Formula; Case; Functional; Remark; Nearest-neighbour C_ads–Rh_surf distance [Å]; C–H bond distance in the adsorbate [Å]
CH2 adsorbed on Rh(211) precovered with 7.5 CH3 per nm²; 1.07 nm² cell; rev-vdW-DF2; an adsorbed state may be short-lived; 2.01; 1.10